First-principles data

crystal; space group; system; functional; ΔHf [eV atom⁻¹]
BaAl2TiO6; R-3; R-3 order with 33% unlike pairs; DFT-r2SCAN; -3.26
Sr2RuFeS6; C2/m, No. 12; -; DFT-PBEsol; -0.88